Calculated properties

Within HSEsol, the In2Cu2Sn (001) surface in C2/c (thickness t = 5.7 Å) is found to have a calculated band gap of 0.00 eV. the WMo2O6 (100) surface in P42/mnm (thickness t = 7.4 Å) was studied in HSE06, where its calculated band gap equals 0.00 eV. BaPb5HfO8 in Immm was studied in HSE06, where its calculated band gap equals 1.68 eV. Within PBEsol, the SrO3 (100) surface in Aea2 (thickness t = 8.8 Å) is found to have a calculated band gap of 2.18 eV. the SrYAu2Zn2 (11-20) surface in P-3m1 (thickness t = 9.1 Å) was studied in HSE06, where its calculated band gap equals 0.00 eV. the Hf2Ru (110) surface in P4/mmm (thickness t = 6.8 Å) was studied in HSE06, where its calculated band gap equals 0.00 eV. Within HSE06, the YScAs (100) surface in P4/nmm (thickness t = 10.2 Å) is found to have a calculated band gap of 0.00 eV. Within HSE06, RbSrSb in P4/nmm is found to have a calculated band gap of 1.76 eV. Within PBEsol, FrCsKNbO4 in I-4 is found to have a calculated band gap of 3.55 eV. Within PBEsol, the ordered SrNi2Ge0.5Si0.5 (10-10) surface in P-3m1 (thickness t = 10.5 Å) is found to have a calculated band gap of 0.00 eV. Within HSE06, Zr2Ni4GaSb in P-3m1 is found to have a calculated band gap of 0.00 eV. the Ba2InO4 (001) surface in I4/mmm (thickness t = 6.6 Å) was studied in SG4, where its calculated band gap equals 0.00 eV.